Simulation summary

r2SCAN on r2SCAN+rVV10 geometries run on α-quartz-type SiO2(10-10) with a vicinal silanol density of 7.6 per nm², surface O atom (bonded to H and Si, and to Hf of the adsorbate; donating an H bond to O; level with the adsorbate-free surface's top heavy atom) beside intact adsorbed HfCl4, coverage 0.76 per nm² finished: Bader effective charge of oxygen in the ground state = -1.53 e, Bader atomic charge q(O) in the core-hole final state, hole charge counted = -0.91 e
r2SCAN meta-GGA run on baddeleyite (zirconium(IV) oxide), Ga–Ga defect pair (Ga_Zr–Ga_Zr), charge 0 finished: q_Bader(O) for one atom 0.7 Å from the defect center = -0.69 e, q_Bader(O) for one atom 1.2 Å from the defect center = -0.76 e, q_Bader(O) for one atom 2.4 Å from the defect center = -1.30 e, q_Bader(O) for one atom 2.5 Å from the defect center = -1.35 e, 2-atom average of the O net atomic charge (Bader) at 3.0 Å from the defect center = -1.31 e, 2-atom average of the O net atomic charge (Bader) at 3.1 Å from the defect center = -1.32 e
r2SCAN meta-GGA run on monoclinic hafnium(IV) oxide, Lu–Si defect pair (Lu_Hf–Si_Hf), charge -1, atom: O with 1 Si at 1.63 Å, 1 Hf at 2.04 Å and 1 Lu at 2.25 Å, 1.6 Å from the defect finished: ground-state partial charge on oxygen from Bader analysis = -1.50 e, Δq_Bader(O) relative to the pristine bulk = -0.20 e
r2SCAN on r2SCAN+rVV10 geometries run on surface-hydroxylated anatase TiO2(001) (4.7 OH_t/nm²), surface O atom (bonded to 2 Ti, and to O of the adsorbate; 2.0 Å below the adsorbate-free surface's top heavy atom) beside adsorbed atomic O, coverage 0.78 per nm² (remark: the real surface's full reconstruction is left out; a bond of the surface opens) finished: Bader effective charge of oxygen in the ground state = -0.58 e
r2SCAN on r2SCAN+rVV10 geometries run on hydroxyl-terminated α-Al2O3(0001) at a bridging OH coverage of 15.3 nm⁻², O atom (in C4H10AlO4; bonded to H and O; accepting an H bond from O, donating an H bond to O) of the adsorbed product of the step O-AlMe(OiPr)* + O3 → O-AlMe(OCMe2-OOOH)* (earlier: AlMe2(OiPr) monomer binds at O-H and loses Me as CH4), coverage 0.73 per nm² (remark: the product may have lower forms; less sure, as electrons probably drifted into a level that the hole pulls down) finished: Bader atomic charge q(O) in the core-hole final state, hole charge counted = -0.41 e, adsorbate Bader electron gain in the core-hole state (overstates charge transfer) = 0.09